Simulation summary

With r2SCAN meta-GGA, we obtain for OsIr [P-6m2] (no spin) a bulk modulus of 406 GPa.